Calculated properties

Ge3AsP2 (C2/m) by r2SCAN+rVV10 → mass per unit volume 4.43 g/cm³, energy above the convex hull of competing phases 0 meV atom⁻¹, cohesive energy (E_coh) 3.76 eV/atom
Pt2NiCo (P4/mmm) by r2SCAN → mass per unit volume 15.95 g/cm³, energy above the convex hull of competing phases 7 meV atom⁻¹, cohesive energy (E_coh) 5.32 eV/atom, DOS at EF 0.99 per eV per atom
Zn3Ni2Sc3 (Cmcm) by r2SCAN → mass per unit volume 5.64 g/cm³, energy above the convex hull of competing phases 78 meV atom⁻¹, cohesive energy (E_coh) 3.61 eV/atom, DOS at EF 0.71 per eV per atom
Ti3TaCo8 (R3m) by r2SCAN → mass per unit volume 8.80 g/cm³, energy above the convex hull of competing phases 57 meV atom⁻¹, cohesive energy (E_coh) 5.17 eV/atom, DOS at EF 0.88 per eV per atom
L10 MnGa (P4/mmm) by r2SCAN → mass per unit volume 7.33 g/cm³, energy above the convex hull of competing phases -50 meV atom⁻¹, cohesive energy (E_coh) 3.27 eV/atom, DOS at EF 0.33 per eV per atom
huanzalaite (magnesium tungstate) by r2SCAN → mass per unit volume 6.89 g/cm³, energy above the convex hull of competing phases -99 meV atom⁻¹, cohesive energy (E_coh) 6.16 eV/atom; vs experimental value: density 6.8 g/cm³ (monoclinic)
CuGdSb2 (P4/nmm) by r2SCAN → mass per unit volume 8.32 g/cm³, energy above the convex hull of competing phases -7 meV atom⁻¹, cohesive energy (E_coh) 3.95 eV/atom, DOS at EF 0.31 per eV per atom
Ca10AlTi8NbSi10O50 (P-1) by r2SCAN+rVV10 → mass per unit volume 3.62 g/cm³, energy above the convex hull of competing phases 2 meV atom⁻¹, cohesive energy (E_coh) 6.64 eV/atom
NbCoO4 (C2/m) by r2SCAN+rVV10 → mass per unit volume 5.13 g/cm³, energy above the convex hull of competing phases 54 meV atom⁻¹, cohesive energy (E_coh) 6.09 eV/atom
alpha-BeH2 (Ibam) by r2SCAN → mass per unit volume 0.78 g/cm³, energy above the convex hull of competing phases -90 meV atom⁻¹, cohesive energy (E_coh) 2.91 eV/atom; vs experimental value: BeH2 (amorphous): density 0.65 g/cm³ (298 K)
TmZnGe (P63/mmc) by r2SCAN → mass per unit volume 8.80 g/cm³, energy above the convex hull of competing phases -56 meV atom⁻¹, DOS at EF 0.14 per eV per atom
hafnium silicate (I4_1/amd) by r2SCAN → mass per unit volume 6.95 g/cm³, energy above the convex hull of competing phases -40 meV atom⁻¹, cohesive energy (E_coh) 7.18 eV/atom; vs experimental value: density 7 g/cm³ (tetragonal, 298 K)
Cd3Mg2TeS4 (Cmc2_1) by r2SCAN → mass per unit volume 4.12 g/cm³, energy above the convex hull of competing phases 33 meV atom⁻¹, cohesive energy (E_coh) 3.15 eV/atom
cadmium tin phosphide chalcopyrite by r2SCAN → mass per unit volume 4.77 g/cm³, energy above the convex hull of competing phases -27 meV atom⁻¹, cohesive energy (E_coh) 2.95 eV/atom; vs experimental value: density 4.853 g/cm³ (chalcopyrite, X-ray)
AgMgLa (P-62m) by r2SCAN → mass per unit volume 5.70 g/cm³, energy above the convex hull of competing phases -16 meV atom⁻¹, cohesive energy (E_coh) 3.11 eV/atom, DOS at EF 1.04 per eV per atom
Zr2YN3 (P-3m1) by r2SCAN → mass per unit volume 6.80 g/cm³, energy above the convex hull of competing phases 9 meV atom⁻¹, DOS at EF 0.26 per eV per atom
Al6Sr5 (P-6m2) by r2SCAN → mass per unit volume 3.13 g/cm³, energy above the convex hull of competing phases 20 meV atom⁻¹, cohesive energy (E_coh) 3.03 eV/atom, DOS at EF 0.58 per eV per atom
TiLi2N2 (P-3m1) by r2SCAN → mass per unit volume 3.41 g/cm³, energy above the convex hull of competing phases 22 meV atom⁻¹, cohesive energy (E_coh) 4.71 eV/atom
Ba2CdTe3 (Pnma) by r2SCAN+rVV10 → mass per unit volume 5.70 g/cm³, energy above the convex hull of competing phases -7 meV atom⁻¹, cohesive energy (E_coh) 3.80 eV/atom
Rh6NbMg5 (Cmmm) by r2SCAN → mass per unit volume 7.73 g/cm³, energy above the convex hull of competing phases -21 meV atom⁻¹, cohesive energy (E_coh) 4.55 eV/atom, DOS at EF 0.39 per eV per atom
Ca2MgB2O6 (C2/m) by r2SCAN → mass per unit volume 3.24 g/cm³, energy above the convex hull of competing phases 7 meV atom⁻¹, cohesive energy (E_coh) 6.26 eV/atom
cesium tetraiodozincate (Pnma) by r2SCAN → mass per unit volume 4.16 g/cm³, energy above the convex hull of competing phases -9 meV atom⁻¹, cohesive energy (E_coh) 2.50 eV/atom
C4H7AsO2S2 (P2_12_12_1) by r2SCAN+rVV10 → mass per unit volume 2.12 g/cm³, energy above the convex hull of competing phases 168 meV atom⁻¹, cohesive energy (E_coh) 4.20 eV/atom
Sn2InPd (P4/mmm) by r2SCAN+rVV10 → mass per unit volume 8.66 g/cm³, energy above the convex hull of competing phases 340 meV atom⁻¹, cohesive energy (E_coh) 3.50 eV/atom, DOS at EF 0.39 per eV per atom
ScAgSe2 (P-3m1) by r2SCAN → mass per unit volume 5.92 g/cm³, energy above the convex hull of competing phases 0 meV atom⁻¹, cohesive energy (E_coh) 4.27 eV/atom; vs experimental value: ScAgSe2 (orthorhombic, AgErSe2 type, P212121): density 5.33 g/cm³ (X-ray density)
Zr8C4O3 (C2/m) by r2SCAN → mass per unit volume 6.80 g/cm³, energy above the convex hull of competing phases 50 meV atom⁻¹, cohesive energy (E_coh) 7.35 eV/atom, DOS at EF 0.34 per eV per atom
Cu2AgAsTe4 (I-4) by r2SCAN+rVV10 → mass per unit volume 6.16 g/cm³, energy above the convex hull of competing phases 51 meV atom⁻¹, cohesive energy (E_coh) 3.07 eV/atom, DOS at EF 0.35 per eV per atom
Ba2Ge (Pnma) by r2SCAN → mass per unit volume 4.92 g/cm³, energy above the convex hull of competing phases -66 meV atom⁻¹, cohesive energy (E_coh) 3.29 eV/atom
AlSc2Si2 (P4/mbm) by r2SCAN → mass per unit volume 3.32 g/cm³, cohesive energy (E_coh) 4.93 eV/atom, DOS at EF 0.305 per eV per atom
GaRa3 (P6_3/m) by r2SCAN → mass per unit volume 6.18 g/cm³, energy above the convex hull of competing phases 44 meV atom⁻¹, cohesive energy (E_coh) 1.95 eV/atom, DOS at EF 0.55 per eV per atom
PtCuO2 (Pmna) by r2SCAN → mass per unit volume 10.24 g/cm³, energy above the convex hull of competing phases -33 meV atom⁻¹, cohesive energy (E_coh) 4.49 eV/atom
Mn4Zr3Ge4 (Immm) by r2SCAN → mass per unit volume 7.08 g/cm³, energy above the convex hull of competing phases 42 meV atom⁻¹, cohesive energy (E_coh) 4.70 eV/atom, DOS at EF 0.45 per eV per atom